Q: What does GGA-PBEsol give for LiMgPtGe (space group F-43m) (wavelength: 633, thickness: 10)?
A: The colour coordinate b* is -19, the chroma C* is 19, the solar absorptance α$_{s}$ (flat surface) is 41 %, the daylight transmission through a film of thickness 10 nm is 57 % and the width of the hyperbolic energy window is 0.00 eV.

Q: What does GGA-PBEsol give for MgPdZn (space group P4/nmm) (wavelength: 800, thickness: 10)?
A: The colour coordinate b* is 10, the chroma C* is 10, the solar absorptance α$_{s}$ (flat surface) is 20 %, the daylight transmittance at a film thickness of 10 nm is 36 %, the width of the hyperbolic energy window is 0.00 eV and the absolute reflectance anisotropy between polarizations at 800 nm is 6 points.